DFT results

1. SnGe$_4$SSe$_4$ (R3m), -2% uniaxial deformation along [0001]: SevenNet-l3i5 (machine-learned potential) volume 24 Å³/atom
2. InGaPSb (Cm): hybrid DFT (HSE06) theoretical band gap E$_g$ 0.6 eV
3. RhCoTa (C2/m), -0.5% equibiaxial strain in (001): PET-OMat-S (machine-learned potential) softest optical mode frequency at q = 0 (negative if unstable) 103.2 cm-1
4. In$_4$P$_3$Sb (P3m1): DFT (LDA) theoretical band gap E$_g$ 0.0 eV
5. AlFeMnW (F$\bar{4}$3m): DFT (PBEsol) (remark: without LO-TO splitting) highest optical phonon frequency at Γ 359 cm-1
6. NaO2Cl (Cmcm): DFT (r2SCAN) volume 15 Å³/atom
7. TaBiSrBaO$_6$ (Cm): MACE-MPA-0 (machine-learned potential) maximum zone-centre vibrational frequency of the computational cell 713.6 cm-1
8. Al$_2$ZnTi$_3$ (P4/mmm): MACE-MPA-0 (machine-learned potential) (remark: without LO-TO splitting) highest optical phonon frequency at Γ 298 cm-1
9. ZnBe$_3$RbPAs$_2$ (Pmm2): DFT (PBEsol) theoretical band gap E$_g$ 0.4 eV
10. AlPdTi (P6$_3$/mmc): DFT (r2SCAN) a-axis lattice constant 4.453 Å, cell parameter along the c axis 5.313 Å, density ρ 6.596 g/cm^3, mean nearest-neighbour distance 2.600 Å
11. CsIF$_6$ (R$\bar{3}$): DFT (r2SCAN) electron effective mass 2.43 m_e
12. NiMg$_5$ (P4/mmm): MACE-MPA-0 (machine-learned potential) volume 20 Å³/atom